DFT results

formula	symmetry	case	functional	remark	calculated electronic band gap [eV]
NiAu4Ag	P4/mmm	+4.5% shear strain between [100] and [001]	BEEF-vdW	-	0.00
CaAl4O7	C2/c	-	DFT-r2SCAN	-	4.77
CaRuNiO₆	P312, No. 149	-	DFT-HSE06	doubtful: the run may have ended in a false, metastable or unconverged electronic or spin state	0.00
Ca₂CuGa	Fm-3m, No. 225	-	DFT-HSE06	-	0.00